Simulation summary

| compound | space group | case | method | adsorption energy of intact H2 (r²SCAN) [eV] |
|---|---|---|---|---|
| Y2Cu3Si | Pmm2 | (102) surface | r²SCAN | -0.16 |
| O5Sc4(001) slab | I4/m, #87 | - | r²SCAN | -0.11 |